{"compound": "amorphous mixed oxide of indium, gallium and zinc in the atomic proportions 4:2:3", "system": "O atom (neighbours In at 2.10 Å (which has 6 O), In at 2.15 Å (5 O), In at 2.27 Å (6 O), In at 2.28 Å (5 O); 2.4 Å from the defect) at interstitial H (charge -1; as H on metal; nearest metals In at 1.8 Å, In at 2.0 Å, Ga at 2.1 Å, In at 2.6 Å and In at 3.5 Å)", "method": "LAK on r2SCAN geometries", "remark": "such values missed their lab check; a learned potential made the glass; usually not the lowest form at this charge", "C_Q (e²qQ/h) of ¹⁷O [MHz]": -1.33, "ηQ": 0.81}